Calculated properties

monoclinic Mg4Co (001) surface (space group C2/c, monoclinic), 3.9 Å film
functional: PBEsol+DMFT
calculated electronic band gap: 0.00 eV

orthorhombic ordered GaSe0.5S0.5 (space group Imm2, orthorhombic), free-standing 2D crystal, 1 layer
functional: r2SCAN
calculated electronic band gap: 2.70 eV